A (100) slab of As1 P1 U1 [P4/nmm, #129] (3.8 Å thick film) was studied in r2SCAN meta-GGA, where its electron affinity (EA) equals 5.15 eV.
Pb incorporated on the Sb sublattice (PbSb) (9-fold site) in Ca1 Co6 Sb4 [P-6m2, #187] (sublattice concentration 1/12) was studied in DFT (PBEsol), where its N(E) within ~0.4 eV of EF equals 0.875 states/eV per atom and its near-EF spin polarization equals -8.02 %.
As measured, Ge1 Mg2 O4 (olivine structure, Pnma) has a longitudinal speed of sound of 7.31 km/s (polycrystal, bulk density 4.038 g/cm3) and a transverse speed of sound of 4.16 km/s (polycrystal, bulk density 4.038 g/cm3). Ge1 Mg2 O4 [P-3m1, #164] was studied in rigid-ion Morse (force field), where its elastic stiffness coefficient c44 equals 53.78 GPa, its highest Γ-point phonon frequency of the simulation cell equals 882.5 1/cm, its isotropic Poisson ratio (VRH) equals 0.307, its longitudinal wave speed cL in a polycrystal equals 6.684 km s⁻¹, its transverse acoustic velocity vT in polycrystalline form equals 3.528 km s⁻¹ and its Debye temperature from elastic wave velocities equals 521.8 K.
Within PET-MAD-S 1.6 (machine-learned potential), Si incorporated on the Ga sublattice (SiGa) (next to 1 Fe and 10 Ga) in Fe1 Ga12 Mn1 [Amm2, #38] (sublattice concentration 1/24) (remark: doubtful: the cells may differ in a second way, such as a distortion that only some of them made, so their differences needn't come from the stated change) is found to have a ΔE_sub of 0.53 eV.
Within SOGGA11-X, Br substituting for Cl in Cs2TlRhCl6 [Fm-3m] (1 in 24) is found to have a theoretical widest DOS gap near the Fermi level EF of 5.639 eV and a theoretical gap between the highest occupied and lowest unoccupied levels of 5.639 eV.
A (100) slab of S2 Si1 Te3 Y6 [C2/m, #12] (10.0 Å thick film) was studied in r2SCAN meta-GGA, where its surface energy γ equals 1.24 J/m².
Cr12 Fe1 Ru2 [I4/m, #87] was studied in r2SCAN meta-GGA (remark: doubtful), where its crystal density equals 8.349 g/cm³, its mean nearest-neighbour (NN) spacing equals 2.416 Å, its cell parameter a equals 6.400 Å, its c-axis length equals 8.565 Å, its average nearest-neighbor distance around Ru (CN = 14) equals 2.668 Å and its average nearest-neighbor distance around Fe (CN = 14) equals 2.628 Å.
Se1 Ta2 [P4/nmm, #129] was studied in DFT-LDA (remark: doubtful: it includes the strain energy of another functional's geometry), where its enthalpy of formation equals -0.48 eV per atom.